Ba2GeS4Sn, 2D slab / HSE06@PBE (remark: doubtful) / ionization energy: 2.93 eV